1. amorphous SiO₂ film surface with an areal OH density of 4.1/nm², reaction O-H* + NiCp2 → O-Ni(C5H5)* + CpH (NiCp2 = bis(cyclopentadienyl)nickel), 1.45 nm² cell, gas at 10 Pa: transition-state theory on rev-vdW-DF2//r2SCAN+rVV10 (remark: this method missed its lab check on sticking probabilities; one patch of a glass that a learned potential made; the adsorbed and transition states count from slightly different forms of the surface; the reference surface relaxed to a lower form; the slab has a lower form) Arrhenius activation energy of the reaction from the adsorbed state at 250 °C 0.91 eV, base-10 logarithm of the unimolecular rate constant from the adsorbed state in s⁻¹ at 250 °C 3.6
2. bare Ru(0001) surface, reaction [C6H9]* + RuO4 → [C6H9]O2RuO2* at a full inhibitor layer of 1-hexyne (bound by BuCCH → C6H9* + ½ H2; 6.3 per nm²), less one molecule per cell,, 1.57 nm² cell: rev-vdW-DF2//r2SCAN+rVV10 (remark: not checked against measurements) reaction energy from the separated reactants to the adsorbed products -1.87 eV
3. bare Mo(110), MoO2Cl2 adsorbed on a full inhibitor layer of benzenethiol (bound by PhSH → C6H5S* + ½ H2; 2.0 per nm²), less one molecule per cell,, 1.54 nm² cell: optB88-vdW//r2SCAN+rVV10 (remark: not checked against measurements) molecular adsorption energy (negative if bound) -4.33 eV
4. adsorbate-free amorphous HfO₂, tricarbonyl(2,3-dimethylbutadiene)ruthenium adsorbed, 1.19 nm² cell: transition-state theory on ωB97M-V//r2SCAN+rVV10 (remark: not checked against measurements; one patch of a glass that a learned potential made) Arrhenius parameter E_a of molecular desorption at 250 °C 1.25 eV, common logarithm of k_des in s⁻¹ for the molecularly adsorbed species leaving intact at 150 °C 3.8, common logarithm of k_des in s⁻¹ for the molecularly adsorbed species leaving intact at 250 °C 6.7, common logarithm of k_des in s⁻¹ for the molecularly adsorbed species leaving intact at 350 °C 8.6, common logarithm of k_des in s⁻¹ for the molecularly adsorbed species leaving intact at 450 °C 10.0
5. bare TiN(100), reaction [C2H5S]* + Mo(CO)6 → [C2H5S]Mo(CO)5* + CO at a full inhibitor layer of ethanethiol (bound by EtSH → C2H5S* + ½ H2; 5.0 per nm²), less one molecule per cell,, 1.78 nm² cell, gas at 10 Pa: transition-state theory on r2SCAN+rVV10 (remark: not checked against measurements; other bonds change too; with estimated vibrations) log10 of the net turnover frequency in s⁻¹ at 150 °C, neglecting competing reactions -6.0, log10 of the net turnover frequency in s⁻¹ at 250 °C, neglecting competing reactions -5.2, log10 of the net turnover frequency in s⁻¹ at 350 °C, neglecting competing reactions -4.7
6. bare Cu(111), reaction Hf(NMe2)4 → C8H23HfN4* + H* (by C-H scission; Hf(NMe2)4 = tetrakis(dimethylamido)hafnium) at a full inhibitor layer of butyltrihydroxysilane (bound by Si(nBu)(OH)3 → SiC4H11O3* + ½ H2; 5.4 per nm²), 1.48 nm² cell, gas at 10 Pa: transition-state theory on rev-vdW-DF2//r2SCAN+rVV10 (remark: not checked against measurements; a surface atom is drawn up, over an unknown barrier; from a constrained structure, not a true saddle; the final products' energy is unknown; the reference layer relaxed to a lower form; with estimated vibrations) log10 of the net turnover frequency in s⁻¹ at 150 °C, neglecting competing reactions -38.4, log10 of the net turnover frequency in s⁻¹ at 250 °C, neglecting competing reactions -32.1, log10 of the net turnover frequency in s⁻¹ at 350 °C, neglecting competing reactions -27.8
7. bare W(110) surface, reaction [C6H5S]* + HfCl4 → Cl* + [C6H5S]HfCl3* at a full inhibitor layer of benzenethiol (bound by PhSH → C6H5S* + ½ H2; 2.0 per nm²), less one molecule per cell,, 1.48 nm² cell, gas at 10 Pa: transition-state theory on r2SCAN+rVV10 (remark: not checked against measurements; a higher saddle may lie on the way; with estimated vibrations) log10(ν / s⁻¹) of the reaction out of the adsorbed state at 250 °C 13.1, base-10 logarithm of the unimolecular rate constant from the adsorbed state in s⁻¹ at 250 °C 4.1
8. Si(100)-(2×1) surface with one NH₂ and one H per dimer and all NH₂ groups aligned on one side of the row, reaction [C4H9S]* + Hf(NMe2)4 → NMe2* + [C4H9S]Hf(NMe2)3 (Hf(NMe2)4 = tetrakis(dimethylamido)hafnium) at a full inhibitor layer of butanethiol (bound by BuSH + NH2* → C4H9S* + NH3; 3.4 per nm²), 1.18 nm² cell, gas at 10 Pa: transition-state theory on optB88-vdW//r2SCAN+rVV10 (remark: not checked against measurements; with estimated vibrations) Arrhenius activation energy of the reaction from the adsorbed state at 250 °C 2.20 eV, base-10 logarithm of the unimolecular rate constant from the adsorbed state in s⁻¹ at 250 °C -11.3, log10 of the reverse rate constant in s⁻¹ at 250 °C -11.6, log10 k in s⁻¹ for the product desorption step at 250 °C 9.7, log10 of the probability of reaction per gas-surface collision at 250 °C -22.6
9. β-Si3N4(0001) with 6.0 OH and 6.0 NH per nm², carrying the product of O-H* + Mo(NtBu)2(NMe2)2 → O-Mo(NtBu)2(NMe2)* + HNMe2, reaction Mo(NtBu)2(NMe2)* + H2 → MoH(NtBu)(NHtBu)(NMe2)*, 1.50 nm² cell, gas at 10 Pa: transition-state theory on ωB97M-V//r2SCAN+rVV10 (remark: not checked against measurements; a lower path may exist; the precursor's own reaction is doubtful; the slab has a lower form; with estimated vibrations) base-10 logarithm of the unimolecular rate constant from the adsorbed state in s⁻¹ at 250 °C -5.8
10. amorphous MoO₃ with 4.1 OH/nm² (model of the native oxide on Mo), reaction C4H12NSi* + H2O → C4H13NOSi + H* at a full inhibitor layer of bis(dimethylamino)dimethylsilane (bound by SiMe2(NMe2)2 + H* → SiC4H12N* + C2H7N; 2.0 per nm²), 1.46 nm² cell, gas at 10 Pa: transition-state theory on optB88-vdW//r2SCAN+rVV10 (remark: r2SCAN+rVV10 missed its lab check on layers' densities and losses; from a constrained structure, not a true saddle; one patch of a glass that a learned potential made; with estimated vibrations) Arrhenius activation energy of the reaction from the adsorbed state at 250 °C 0.73 eV, base-10 logarithm of the unimolecular rate constant from the adsorbed state in s⁻¹ at 250 °C 8.3, log10 of the probability of reaction per gas-surface collision at 250 °C -8.0
11. amorphous Al₂O₃ film surface with an areal OH density of 7.2/nm², reaction O-H* + MoCl5 → O-MoCl4* + HCl at a full inhibitor layer of octylphosphonic acid (bound by OctPO3H2 → OctPO3H2*; 4.5 per nm²), less one molecule per cell,, 1.11 nm² cell, gas at 10 Pa: transition-state theory on rev-vdW-DF2//r2SCAN+rVV10 (remark: not checked against measurements; a product has no bond to the surface, and might desorb; a surface atom is drawn up, over an unknown barrier; from a constrained structure, not a true saddle; one patch of a glass that a learned potential made; the reference layer relaxed to a lower form; the slab has a lower form; the true top may be higher; with estimated vibrations) log10 of the net turnover frequency in s⁻¹ at 250 °C, neglecting competing reactions -8.0, log10 of the net turnover frequency in s⁻¹ at 400 °C, neglecting competing reactions -6.8, log10 of the net turnover frequency in s⁻¹ at 550 °C, neglecting competing reactions -5.9